DFT results

With PBEsol at r2SCAN's lattice, we obtain for the Mg-O pair (Mg_Si–O_N) in β-Si3N4 (q = -1, point group Cs) an average distance between the defect O atom and 2 neighboring Si atoms of 1.688 angstrom.
Calculations on the N-O pair (N_Si–O_i) in diamond cubic Si in Fd-3m (C1-symmetric defect with net charge 0) with PBEsol at r2SCAN's lattice yield a mean O–Si distance over 2 neighbors of the defect O atom in a 64-site cell with one k-point of 1.642 angstrom and a mean N–Si distance over 3 neighbors of the defect N atom in a 64-site cell with one k-point of 1.827 angstrom.
With RPBE at r2SCAN's lattice, we obtain for O on C's site next to Si on C's site in 4H-SiC in P63mc (4H polytype, charge 0, C1 symmetry) an average distance between the defect O atom and 2 neighboring Si atoms of 1.687 angstrom.